Calculated properties

According to SevenNet-l3i5+D3(BJ) (machine-learned potential), B$_2$NP (P$\bar{6}$m2, hexagonal) (under an applied pressure of 4.5 GPa) has an average volume per atom of 10.8 Å³ per atom. At the PET-OMat-S (machine-learned potential) level, Sr$_2$AuSbS$_4$ (Pmmm, orthorhombic) (under an applied pressure of 1.5 GPa) shows an average volume per atom of 24.4 Å³ per atom. According to LAK, Ba$_3$O$_2$Se (P$\bar{3}$m1, trigonal) has an average volume per atom of 26.5 Å³ per atom. At the PBEsol level, NbV2MoS6 (R3) shows an average volume per atom of 16.1 Å³ per atom.